Calculated properties

Zr3SnO8 [P-43m] / DD-RSH-CAM with spin-orbit coupling / theoretical Eg^dir − Eg (DD-RSH-CAM) 0.04 eV
BaAu2SnS4 [C2221] / DD-RSH-CAM with spin-orbit coupling / theoretical Eg^dir − Eg (DD-RSH-CAM) 0.38 eV